First-principles data

With DFT (r2SCAN), we obtain for tetragonal SnNa$_{2}$MgTe$_{4}$ (I$\bar{4}$) (remark: doubtful: it relaxed to a cell whose proportions differ from the given one's by over 8%) a bulk modulus B of 19 GPa.
With DFT (LDA), we obtain for tetragonal tin disulfide (P4$_{2}$/nmc) a bulk modulus B of 37 GPa. When SnS2 (berndtite, P-3m1) is measured, the bulk modulus is 29 GPa (single crystal, isothermal, linear P-V fit to 5 GPa, static compression).